Computed values

Task: estimate the LAK on r²SCAN geometries result for an O atom (bonded to 2 In and 2 Ga at 1.86 to 2.61 Å) in amorphous InGaZnO4 (defect-free, quenched sample 5) (remark: such values missed their lab check; a learned potential made the glass).
Answer: C_Q(¹⁷O) 4.39 MHz